Calculated properties

compound & space group & theory & remark & result \\
\hline
AlCoCuMn & F$\bar{4}$3m, #216 & SevenNet-0 (machine-learned potential) & - & volume 12.0 Å^3/atom \\
CoFe$_5$Ni$_2$Pd$_2$ & P4/mmm, #123 & r²SCAN & - & volume 12.3 Å^3/atom \\
ordered NbS$_{1.5}$Te$_{0.25}$Se$_{0.25}$ & Pm, #6 & r²SCAN+D3(BJ) & - & density of states within about 0.4 eV of the Fermi energy 0.646 states/eV per atom \\
Ge$_6$Se$_5$ & C2/m, #12 & r²SCAN & - & crystallographic density D$_x$ 5.526 g cm⁻³; mean nearest-neighbour distance 2.639 angstrom; length of lattice vector a 6.550 angstrom; unit cell dimension b 12.39 angstrom; c-axis length 6.679 angstrom; lattice parameter β (conventional cell) 112.9 degrees \\
Au$_5$Cu & P2/m, #10 & MACE-MPA-0 (machine-learned potential) & - & volume 17.2 Å^3/atom \\
Y3GaSe2 & C2/c & r²SCAN & - & enthalpy of formation -1.67 eV per atom \\
Ag$_5$NbZn$_4$ & P4/mmm, #123 & PET-OMat-S (machine-learned potential) & without LO-TO splitting & ω$_{max}$(Γ) 181 1/cm \\
Al$_5$NbW$_2$ & P4/mmm, #123 & TASK & - & reflectance at 589 nm 50.41 %; n at 589 nm 4.016; k at 589 nm 2.689; n at 193 nm 1.842; k at 193 nm 1.973 \\